Computed values

HfCu2As2 (space group P-3m1, #164), neutral lithium interstitial, 30-atom cell by DFT (r2SCAN) => D(E) averaged from about 0.4 eV below to about 0.4 eV above EF 0.245 states/eV per atom
Al5PdY3 (space group P31m, #157), neutral yttrium antisite on the aluminum site (9-fold site), 27-atom cell by DFT-PBEsol => D(E) averaged from about 0.4 eV below to about 0.4 eV above EF 0.473 states/eV per atom
As5P (space group Aem2, #39), sheet, 1 layer by rev-vdW-DF2 => conduction-band effective mass 0.30 m_0
Ta2VTiHfC5 (space group Pm, #6) by MACE-MPA-0 (machine-learned potential) => mean atomic volume 10.8 Å³/atom
Ti3Pd3Ge2Si (space group P-62m) by r2SCAN+D3(BJ)+SOC => D(E) averaged from about 0.2 eV below to about 0.2 eV above EF 0.425 states/eV per atom
Mn2Te3(10-11) slab (space group P63/mcm, #193), 8.1 Å film by DFT-PBEsol => avg. NN distance rNN 2.617 Å, z_max − z_min of the slab's atomic positions 7.459 Å, separation of the closest pair of atoms 2.577 Å
scheelite-type BaWO4 (space group I41/a), Ga substituting for W, 1 in 4 by hybrid DFT (HSE06) => computed widest band gap in the vicinity of the Fermi level 3.271 eV, computed E_gap (HOMO-LUMO) 0.604 eV, net magnetic moment of the simulation cell (spin only) 3 μ_B, highest spin magnetic moment among all atomic sites 0.649 μ_B
Pd4SrSi2 (space group P42/mnm, #136) by DFT (r2SCAN) => mean atomic volume 17.0 Å³/atom